DFT results

[r²SCAN+rVV10] Pd2PtTe6 in No. 12: Vzz(Pt) = 7.18 ×10²¹ V/m², (Vxx − Vyy)/Vzz at the Pt site = 0.10
[DFT (r2SCAN)] LaRhPt in No. 74: Vzz(La) = -1.51 ×10²¹ V/m²
[DFT (r2SCAN)] Zr3RhPt2In2Al in No. 38: Vzz(Pt) = 35.6 ×10²¹ V/m², (Vxx − Vyy)/Vzz at the Pt site = 0.31
[DFT (r2SCAN)] CrNiRhPt in Pmmm: Vzz(Pt) = 9.67 ×10²¹ V/m², (Vxx − Vyy)/Vzz at the Pt site = 0.33
[DFT (r2SCAN)] La8CoRh2 in No. 12: Vzz(Co) = -9.10 ×10²¹ V/m², (Vxx − Vyy)/Vzz at the Co site = 0.48, absolute value of eQV_zz/h at the cobalt nucleus = 92.4 MHz, highest Co NQR frequency = 19.3 MHz, Vzz(Rh) = 8.39 ×10²¹ V/m², (Vxx − Vyy)/Vzz at the Rh site = 0.89
[r²SCAN+rVV10] RhPtAu2Bi6 in No. 14: Vzz(Pt) = -7.57 ×10²¹ V/m², (Vxx − Vyy)/Vzz at the Pt site = 0.74, Vzz(Au) = 6.79 ×10²¹ V/m², (Vxx − Vyy)/Vzz at the Au site = 0.84
[DFT (r2SCAN)] Y2PdPt in No. 123: Vzz(Pd) = -0.15 ×10²¹ V/m², absolute value of eQV_zz/h at the palladium nucleus = 2.41 MHz, highest Pd NQR frequency = 0.722 MHz
[DFT (r2SCAN)] SrPtSn2 in No. 71: Vzz(Pt) = -14.3 ×10²¹ V/m², (Vxx − Vyy)/Vzz at the Pt site = 0.77
[DFT (r2SCAN)] La2PtAgZn in No. 11: Vzz(Pt) = 31.1 ×10²¹ V/m², (Vxx − Vyy)/Vzz at the Pt site = 0.39
[DFT (r2SCAN)] KLa2OsO6 in No. 14: Vzz(Os) = -7.47 ×10²¹ V/m², (Vxx − Vyy)/Vzz at the Os site = 0.34, absolute value of eQV_zz/h at the osmium nucleus = 155 MHz, highest Os NQR frequency = 79.2 MHz
[DFT (r2SCAN)] InIrO4 in No. 109: Vzz(Ir) = 33.9 ×10²¹ V/m², (Vxx − Vyy)/Vzz at the Ir site = 0.24
[DFT (r2SCAN)] LaTiNbIr2 in I-4m2: Vzz(Ir) = -25.2 ×10²¹ V/m², (Vxx − Vyy)/Vzz at the Ir site = 0.15, absolute value of eQV_zz/h at the iridium nucleus = 498 MHz, highest Ir NQR frequency = 250 MHz